Q: What does HSE06 on r²SCAN geometries give for a Ga atom (bonded to 4 O; 3.91 Å from the defect) at an O vacancy holding two H (charge 0; as two H on metals; the missing O was bonded to 2 In and 1 Ga; nearest metals Ga at 1.8 Å, In at 2.3 Å, In at 2.4 Å, Ga at 3.2 Å and Ga at 3.4 Å) in amorphous InGaZnO4 of low density (5.24 g/cm³) (remark: such values missed their lab check; a learned potential made the glass)?
A: The quadrupole coupling C_Q of ⁷¹Ga is 15.2 MHz.

Q: What does r²SCAN+rVV10 give for a Mo atom (in C5MoO5; bonded to 5 C, and to N of the surface) of the adsorbed product of the step Mo(CO)6 → Mo(CO)5* + CO on β-Si3N4(0001) with 6.0 NH2 and 6.0 NH per nm² (coverage 0.67 per nm²) (remark: the product may have lower forms)?
A: The shortest bond length Mo-C is 1.97 Å, the longest bond length Mo-C is 2.05 Å, the bond length Mo-N (to the surface) is 2.35 Å and the height above the adsorbate-free surface's top heavy atom is 2.3 Å.

Q: What does B3LYP-D4/C-PCM give for the second intermediate in the aqueous cleavage of the Si-F bond of Si(OSiH3)3-F (a cluster model of fluorinated SiO2) by water (helped by NH3) (3 further explicit waters, etchant at 1 mol/L, associative path; at this point: adduct)?
A: The Si-F distance (bond to the leaving group) is 1.792 Å.

Q: What does rev-vdW-DF2 with HSE06 band edges give for Mg in an interstitial position in tetragonal Al2SbAs (P-4m2) (ordered compound, μ_i set to the pure elements) (remark: a lower state may be missing; not checked against measurements)?
A: The formation energy with Fermi level in mid gap is 0.79 eV and the most stable charge with Fermi level in mid gap is 2 e.

Task: estimate the B3LYP-D4/C-PCM result for H2O2-mediated oxidation of the silicon model compound Si(SiH3)2(OH)–H at the Si–H bond in aqueous solution (stepwise oxidative pathway, 1 M etchant, 3 added explicit waters) (remark: this method missed its lab check).
Answer: Gibbs energy rise at 25 °C (between the two points that set ωB97M-V's barrier) 110.6 kJ/mol

Task: estimate the rev-vdW-DF2 result for CH3CH2CH3* → CH3CH2CH2* + H* on the Ni/Si-terminated NiSi(010) surface (lattice parameters b < a < c) (remark: not checked against measurements).
Answer: reaction energy (each species adsorbed separately) -0.56 eV

Q: What does r2SCAN meta-GGA give for cubic ruthenium aluminide (RuAl) (Pm-3m) ([211] tensile deformation with full transverse and shear relaxation) (remark: run without spin, though a magnetic state lies lower at the highest stress; past the first instability in r2SCAN)?
A: The shortest Ru-Al distance (among the unstrained crystal's neighbours, at the highest stress) is 2.52 Å, the longest Ru-Al distance (among the unstrained crystal's neighbours, at the highest stress) is 3.05 Å, the shortest Ru-Ru distance (among the unstrained crystal's neighbours, at the highest stress) is 2.98 Å, the longest Ru-Ru distance (among the unstrained crystal's neighbours, at the highest stress) is 3.34 Å, the shortest Al-Al distance (among the unstrained crystal's neighbours, at the highest stress) is 2.98 Å and the longest Al-Al distance (among the unstrained crystal's neighbours, at the highest stress) is 3.34 Å.

Q: What does r²SCAN+rVV10 give for the reaction Ru(tmm)(CO)3 → Ru(tmm)(CO)2* + CO (Ru(tmm)(CO)3 = tricarbonyl(trimethylenemethane)ruthenium) on amorphous SiO2 with 4.1 Si-CH3 per nm² (1.45 nm² cell) (remark: may include the release of crowding strain; one patch of a glass that a learned potential made; the slab may have a lower form)?
A: The length of the new Ru-O bond in the product is 2.35 Å.